Computed values

1. SnGe (space group Pmma), (001) surface: r2SCAN WF 4.4 eV
2. Y7Mg2H10 (space group I4/mmm), (109) surface: r2SCAN WF 3.3 eV
3. trigonal Hf₄VC₃As₂ (space group No. 164), (101̄0) surface: PBEsol WF 3.8 eV
4. monoclinic La₅Ni₂ (space group No. 15), (111̄) surface, no spin: r2SCAN WF 2.7 eV